Calculated properties

| Formula | Space group | Theory | Result |
|---|---|---|---|
| Gd7Cs2SiCl18 | R-3 | r2SCAN+rVV10 | 3p-projected electron count per Si site in the occupied bands 3.2; silicon 3p band centre (filled states only, valence band top at zero) -2.14 eV; 3p-projected electron count per Cl site in the occupied bands 5.4; chlorine 3p band centre (filled states only, valence band top at zero) -5.32 eV |
| AlPr2Ge6 | C2/m | r2SCAN meta-GGA | 4p-projected electron count per Ge site in the occupied bands 2.7; occupied Ge 4p band centre relative to EF -3.46 eV |
| PtPdSrSi2 | I-4m2 | r2SCAN meta-GGA | 4d-projected electron count per Pd site in the occupied bands 9.3; occupied Pd 4d band centre relative to EF -3.88 eV; 5d-projected electron count per Pt site in the occupied bands 9.1; occupied Pt 5d band centre relative to EF -4.09 eV; 3p-projected electron count per Si site in the occupied bands 3.1; occupied Si 3p band centre relative to EF -3.59 eV |
| Ba2Sr3Al5Sn | P-6m2 | r2SCAN meta-GGA | 5p-projected electron count per Ba site in the occupied bands 5.9; occupied Ba 5p band centre relative to EF -13.58 eV; 3p-projected electron count per Al site in the occupied bands 2.6; occupied Al 3p band centre relative to EF -2.12 eV; 5s-projected electron count per Sn site in the occupied bands 1.7; occupied Sn 5s band centre relative to EF -6.48 eV |
| Sn2Zn2La | I4/mmm | r2SCAN meta-GGA | 5s-projected electron count per Sn site in the occupied bands 1.6; occupied Sn 5s band centre relative to EF -7.59 eV; 5p-projected electron count per Sn site in the occupied bands 3.1; occupied Sn 5p band centre relative to EF -3.33 eV |
| La3SiTe2 | Fddd | r2SCAN+rVV10 | 5d-projected electron count per La site in the occupied bands 2.1; occupied La 5d band centre relative to EF -2.65 eV; 4f-projected electron count per La site in the occupied bands 0.2; occupied La 4f band centre relative to EF -2.01 eV; 3p-projected electron count per Si site in the occupied bands 3.1; occupied Si 3p band centre relative to EF -1.42 eV |
| Ga4La3Ge4 | Immm | r2SCAN meta-GGA | 5d-projected electron count per La site in the occupied bands 2.1; occupied La 5d band centre relative to EF -2.33 eV; 4f-projected electron count per La site in the occupied bands 0.2; occupied La 4f band centre relative to EF -1.49 eV; 4s-projected electron count per Ga site in the occupied bands 1.1; occupied Ga 4s band centre relative to EF -6.58 eV |
| Co2PrGe2 | I4/mmm | r2SCAN meta-GGA | 5d-projected electron count per Pr site in the occupied bands 2.3; occupied Pr 5d band centre relative to EF -2.62 eV; 3d-projected electron count per Co site in the occupied bands 7.9; occupied Co 3d band centre relative to EF -1.94 eV; 4s-projected electron count per Ge site in the occupied bands 1.4; occupied Ge 4s band centre relative to EF -9.17 eV |
| SnZn4Ba2Si3 | P-4m2 | r2SCAN meta-GGA | 5p-projected electron count per Ba site in the occupied bands 6.0; occupied Ba 5p band centre relative to EF -13.59 eV; 3d-projected electron count per Zn site in the occupied bands 10; occupied Zn 3d band centre relative to EF -7.65 eV; 5s-projected electron count per Sn site in the occupied bands 1.7; occupied Sn 5s band centre relative to EF -7.44 eV |
| Ag6SbBr12 | R-3 | r2SCAN+rVV10 | 4d-projected electron count per Ag site in the occupied bands 9.8; occupied Ag 4d band centre relative to EF -3.04 eV; 5s-projected electron count per Sb site in the occupied bands 1.9; occupied Sb 5s band centre relative to EF -8.26 eV; 5p-projected electron count per Sb site in the occupied bands 2.2; 4p-projected electron count per Br site in the occupied bands 5.4 |
| CuRhNiBa | R3m | r2SCAN meta-GGA | 3d-projected electron count per Cu site in the occupied bands 9.7; occupied Cu 3d band centre relative to EF -2.94 eV |
| N2H8CrO4 | C2/m | r2SCAN+rVV10 | 2p-projected electron count per O site in the occupied bands 4.8; oxygen 2p band centre (filled states only, valence band top at zero) -1.70 eV |
| RuLaGe | I4/mmm | r2SCAN meta-GGA | 4s-projected electron count per Ge site in the occupied bands 1.3; occupied Ge 4s band centre relative to EF -8.81 eV; 4p-projected electron count per Ge site in the occupied bands 2.8; occupied Ge 4p band centre relative to EF -2.86 eV |
| yttrium monoxide | P-3m1 | r2SCAN+rVV10 | 4d-projected electron count per Y site in the occupied bands 1.4; yttrium 4d band centre (filled states only, valence band top at zero) -3.79 eV; 2p-projected electron count per O site in the occupied bands 4.9; oxygen 2p band centre (filled states only, valence band top at zero) -5.31 eV |
| GaRuFe2 | P4/mmm | r2SCAN meta-GGA | 3d-projected electron count per Fe site in the occupied bands 6.6; occupied Fe 3d band centre relative to EF -2.90 eV; 4d-projected electron count per Ru site in the occupied bands 7.5; occupied Ru 4d band centre relative to EF -2.60 eV; 4s-projected electron count per Ga site in the occupied bands 1.2; occupied Ga 4s band centre relative to EF -7.63 eV |
| PdCo2Zr3 | P4/mmm | r2SCAN meta-GGA | 4d-projected electron count per Zr site in the occupied bands 3.1; occupied Zr 4d band centre relative to EF -2.34 eV; 3d-projected electron count per Co site in the occupied bands 7.7; occupied Co 3d band centre relative to EF -2.46 eV; 4d-projected electron count per Pd site in the occupied bands 9.2; occupied Pd 4d band centre relative to EF -3.85 eV |
| In4ZnBa | Cmcm | r2SCAN meta-GGA | 5p-projected electron count per Ba site in the occupied bands 5.9; occupied Ba 5p band centre relative to EF -13.86 eV; 3d-projected electron count per Zn site in the occupied bands 10; occupied Zn 3d band centre relative to EF -7.78 eV; 5s-projected electron count per In site in the occupied bands 1.4; occupied In 5s band centre relative to EF -5.08 eV |
| AgHg2RhF8 | P2/m | r2SCAN+rVV10 | 4d-projected electron count per Ag site in the occupied bands 9.9; silver 4d band centre (filled states only, valence band top at zero) -0.94 eV; 5d-projected electron count per Hg site in the occupied bands 9.9; mercury 5d band centre (filled states only, valence band top at zero) -5.48 eV; 4d-projected electron count per Rh site in the occupied bands 7.0; rhodium 4d band centre (filled states only, valence band top at zero) -2.12 eV |
| C26H24Cl2CoN8O10S2 | P-1 | r2SCAN+rVV10 | 3p-projected electron count per Cl site in the occupied bands 1.4; chlorine 3p band centre (filled states only, valence band top at zero) -8.63 eV |
| ScHfAu2Ga2 | P-6m2 | r2SCAN meta-GGA | 4s-projected electron count per Ga site in the occupied bands 1.2; occupied Ga 4s band centre relative to EF -7.16 eV; 4p-projected electron count per Ga site in the occupied bands 2.6; occupied Ga 4p band centre relative to EF -3.32 eV |
| GaInAgZr | Pmmm | r2SCAN meta-GGA | 4d-projected electron count per Zr site in the occupied bands 3.3; occupied Zr 4d band centre relative to EF -1.93 eV; 4d-projected electron count per Ag site in the occupied bands 9.7; occupied Ag 4d band centre relative to EF -5.18 eV; 5s-projected electron count per In site in the occupied bands 1.1; occupied In 5s band centre relative to EF -6.02 eV |
| RuTiYSi2 | I-4m2 | r2SCAN meta-GGA | 4d-projected electron count per Y site in the occupied bands 2.1; occupied Y 4d band centre relative to EF -2.49 eV; 3d-projected electron count per Ti site in the occupied bands 2.9; occupied Ti 3d band centre relative to EF -1.91 eV; 4d-projected electron count per Ru site in the occupied bands 7.4; occupied Ru 4d band centre relative to EF -2.45 eV |
| Sr4Au3Zn | Pmm2 | r2SCAN meta-GGA | 5d-projected electron count per Au site in the occupied bands 9.9; occupied Au 5d band centre relative to EF -4.73 eV; 3d-projected electron count per Zn site in the occupied bands 10; occupied Zn 3d band centre relative to EF -7.48 eV |
| Al6Au3Sr2 | P-62m | r2SCAN meta-GGA | 5d-projected electron count per Au site in the occupied bands 9.6; occupied Au 5d band centre relative to EF -5.38 eV; 3p-projected electron count per Al site in the occupied bands 2.4; occupied Al 3p band centre relative to EF -3.01 eV |